Simulation summary

PBEsol run on Ru2GeSi [P21] finished: wavenumber of the lowest-lying optical phonon at the Brillouin zone centre (negative if imaginary) = 135.7 cm-1
PBE run on MnNiSeTe [P3m1], (11-20) face, d_slab = 5.8 Å finished: maximum spin magnetic moment on a single atom = 3.381 Bohr magnetons
RPBE run on Na2LiN3O6 [Cm], neutral sodium vacancy, 24-atom supercell finished: M_tot per cell = 1 Bohr magnetons, maximum spin magnetic moment on a single atom = 0.302 Bohr magnetons
PBE run on CoNiSi4 [R-3m], (11-20) face, d_slab = 7.5 Å (remark: doubtful: it includes the strain energy of another functional's geometry) finished: specific surface energy = 1.4 J m⁻²